crystal & case & theory & remark & ¹¹⁵In NQCC (C_Q) [MHz] & electric field gradient asymmetry parameter \\
\hline
amorphous InGaZnO4 quenched at 3 K/ps & In atom (bonded to 6 O at 2.06 to 2.45 Å), defect-free, quenched sample 1 & r²SCAN & such values missed their lab check, which had only other elements; a learned potential made the glass; the sign means little, as η is near 1 & 154 & 0.96 \\